Simulation summary

Crystal	Case	Theory	Remark	Result
a shorted capacitor of polar (Pca21) Hf0.5Zr0.5O2 (001) between NiO2-ended LaNiO3(001) electrodes	8 cation planes thick, ordered alloy, cubic perovskite LaNiO3 strained to fit the film, abrupt single-domain model, polarization counted from cubic fluorite	PBEsol with a finer k-mesh on r2SCAN+rVV10 geometries	the same calculation in HSE06 missed its lab check; the electrode is strained by up to 6.2%; an electrode reconstructed; a band edge is near the Fermi level in r2SCAN+rVV10, so carriers may spill into the film	hole barrier height for polarization directed away from the interface 0.15 eV; hole injection barrier at the electrode to which the polarization points 0.16 eV
ferroelectric Pca2_1 HfO2(001) film sandwiched between Cu(111) electrodes under short-circuit conditions	8 cation layers, mismatch taken up by straining the fcc Cu, abrupt interfaces, no domain walls, P = 0 taken at cubic fluorite	RPBE on r2SCAN+rVV10 geometries	the same calculation in HSE06 missed its lab check; the electrode is strained by up to 5.3%	hole injection barrier at the electrode to which the polarization points 1.79 eV